First-principles data

Calculations on Ti on the Hf site in HfMoFe4 (F-43m) (1 in every 4 substituted) with r2SCAN meta-GGA (remark: doubtful) yield a D(E) averaged from about 0.4 eV below to about 0.4 eV above EF of 0.784 states/eV per atom, a spin polarisation in the vicinity of the Fermi level of 39.78 %, a total magnetization of the cell of 38.69 μ_B and a maximum spin magnetic moment on a single atom of 2.617 μ_B. Calculations on Y5Zn2Bi (I4/mcm) with HSE06 hybrid DFT yield a D(E) averaged from about 0.4 eV below to about 0.4 eV above EF of 0.618 states/eV per atom.